Computed values

DFT-r2SCAN run on BaSi4O9 in P321, at 600 K finished: median velocity of phonons carrying heat along the worst-conducting direction = 2.0 km s⁻¹, median lifetime of the phonons responsible for heat conduction along the hardest heat-flow direction = 5.7 ps